DFT results

1. MnBeSe2 (I-42d): PET-OMat-S (machine-learned potential) (remark: not the ground state) formation energy from the elements -0.58 eV per atom
2. ZrNbCN (Pmma): LAK optical reflectance for 589 nm light 41.47 %, RI at 589 nm 2.287, absorption index k at 589 nm 2.197, RI at 193 nm 2.305, absorption index k at 193 nm 2.260
3. Hf6GaN (R-3): MACE-MPA-0 (machine-learned potential) elastic stiffness coefficient c11 160.6 GPa, elastic stiffness coefficient c12 87.95 GPa, elastic stiffness coefficient c13 72.60 GPa, elastic stiffness coefficient c33 224.1 GPa, elastic stiffness coefficient c44 25.75 GPa
4. L12 TiPt3 (Pm-3m), -1% uniaxial strain along [001]: r2SCAN N(E) within ~0.2 eV of EF 0.385 states/eV per atom, mean magnitude of the group velocity on the Fermi surface 2.691 10⁵ m/s, ΔE vs. the undeformed cell 0.969 meV atom⁻¹, axial stress under uniaxial loading (tensile positive) -2.222 GPa
5. cubic SrTaO3: PBEsol formation energy from the elements -2.98 eV per atom
6. InGaAl5P7 (R3m), +1% biaxial strain in the (0001) plane: r2SCAN atomic volume 21.5 Å³/atom
7. LaV2Si2C (P4/mmm): PET-MAD-S 1.6 (machine-learned potential) elastic stiffness coefficient c44 96.79 GPa, Poisson's ratio (Voigt–Reuss–Hill average) 0.212, polycrystalline longitudinal sound velocity 6.720 km/s, polycrystalline transverse sound velocity 4.062 km/s, Debye characteristic temperature from elastic data 537.9 K
8. Sr3Pb5O8 (I4mm), on the lattice of Ba3Pb5O8: r2SCAN mean NN distance 2.344 Å, ⟨d⟩ from the Sr site to its 4 NNs 2.454 Å